compound, case, method, remark, q_Bader(attacked Ti) [e], atoms-in-molecules (AIM) net charge of the leaving oxygen [e], Bader charge on the S atom of the molecule [e], atoms-in-molecules (AIM) net charge of the transferred hydrogen [e]
amorphous TiO2, "reaction Ti-O + H2S → Ti-SH + H-O of one molecule with one Ti-O bond, at one 2.17 Å bond picked as typical, with the attacked Ti bonded to 6 O, and the leaving O to 3 Ti at angles of 102° and 112° to the bond, with the molecule beside it, before it reacts", r2SCAN+rVV10, a learned potential made the glass; other bonds change too, 2.24, -1.16, -0.04, 0.06